gas-phase reaction SiMe2Cl2 → SiMe2Cl + Cl | ωB97M(2)//PBE0-D3(BJ) | bond dissociation enthalpy at 298 K 483.8 kJ/mol
gas-phase reaction NH2I → NH2 + I | r2SCAN-D4//PBE0-D3(BJ) (remark: not checked against measurements) | bond dissociation enthalpy at 298 K 168.6 kJ/mol